Calculated properties

HfZr2Pt3Ni3Zn3 (Imm2)
functional: r2SCAN+rVV10
remark: doubtful: the cell and its end members may not have kept one structure
HfPtNiZn–ZrPtNiZn mixing energy (F4̄3m endmembers as reference): 0.078 meV atom⁻¹